Compound & Case & Theory & Remark & Length of the new Ge-F bond in the product [Å] \\
\hline
H-terminated Ge(110) (one H per surface Ge atom) & etch step (*Ge)GeF3 → *GeF + GeF2(g) (GeF2 leaving; once the site has reacted with 2 HF), 1.36 nm² cell & r²SCAN+rVV10 & may include the relief of strain in an etched pit & 1.78 \\